Calculated properties

electron-induced dipolar dissociation of gaseous Si(OH)2 into Si(OH)⁺ and OH⁻ | ωB97M-V//ωB97X-D3(BJ) (remark: not checked against measurements) | thermochemical threshold energy at 0 K 10.14 eV
dissociation of an isolated FeOF2 molecule into FeF2 and O⁻ upon capture of a free electron | r²SCAN-D4//ωB97X-D3(BJ) (remark: not checked against measurements; the double hybrid and the other functionals disagree) | thermochemical threshold energy at 0 K 1.72 eV
the gas-phase dissociative electron attachment e⁻ + VOF → VO + F⁻ | B2GP-PLYP-D3(BJ)//ωB97X-D3(BJ) (remark: not checked against measurements) | thermochemical threshold energy at 0 K 2.31 eV
the gas-phase dissociative electron attachment e⁻ + GeFI3 → GeI3⁻ + F | PBE0-D3(BJ)//ωB97X-D3(BJ) (remark: not checked against measurements) | thermochemical threshold energy at 0 K 0.92 eV